Calculated properties

bare TiN(100) surface, reaction MoO2Cl2 → MoO2Cl* + Cl* at a full inhibitor layer of pyridine (bound by pyridine → C5H4N* + ½ H2; 4.5 per nm²), less one molecule per cell,, 1.78 nm² surface unit cell, gas-phase pressure of 10 Pa by transition-state theory on rev-vdW-DF2//r2SCAN+rVV10 (remark: not checked against measurements; from a constrained structure, not a true saddle; the adsorbed precursor is ionized, so this holds only at about one per cell; with estimated vibrations) => log10 of the rate constant from the adsorbed state in s⁻¹ at 400 °C 12.1, log10(r_fwd / s⁻¹) per site at 400 °C, reverse reaction neglected 4.2
amorphous ternary oxide containing indium and gallium in a mole ratio of 2 to 1, In atom (bonded to 6 O at 2.06 to 2.57 Å), quenched sample no. 1, free of defects by r2SCAN with semicore states (remark: such values missed their lab check, which had only other elements; a learned potential made the glass) => quadrupole coupling constant C_Q of ¹¹⁵In 257 MHz